ordered Mg0.4Zn0.6S0.4Se0.6 in Imm2 | WC | calculated minimum direct energy gap: 1.940 eV